Calculations on Al₃SbAs₂ [P3m1] ([112̄0], [11̄00] shear strain component = +6.75%) with HSE06@PBE yield a calculated band gap Eg of 0.87 eV.
With PBE, we obtain for Hf₂ZrNbO₈ [Pmm2] (+1.5% (001) biaxial strain) a strain energy per atom of 8.258 meV atom⁻¹ and a half-trace of the in-plane stress tensor (compression negative) of 8.033 GPa.
Calculations on a 2D sheet of WMoS₄ (in-plane uniaxial ε = -0.75%, ⊥ shortest lattice translation) with HSE06@PBE yield an ionization potential of 5.97 eV.
Calculations on Pb₄SnTe₅ [I4/mmm] with GFN1-xTB (tight binding) (remark: without LO-TO splitting) yield a highest Γ-point phonon frequency of 184 cm-1.